When TiMoH (Cm, monoclinic) is calculated with LDA, the average volume per atom is 10.9 Å³ per atom. When CSi3 (P-4m2, tetragonal) is calculated with GGA-PBE, the formation energy per atom is 0.22 eV/atom.